Simulation summary

According to r²SCAN, the (112) Cu₆Si₂Zr surface in P4/mmm has a surface formation energy of 1.5 J m-2.
At the r²SCAN level, the (111) In₂O₁₆P₄Sr₃ surface in P2₁/c shows a surface formation energy of 0.9 J m-2.
According to r²SCAN, the (101̄4) La₂NiO₆Zn surface in R3̄ (nonmagnetic calculation) has a surface formation energy of 1.3 J m-2.
According to r²SCAN, the (130) surface of Zr3GaN in Cmcm has a surface formation energy of 1.8 J m-2.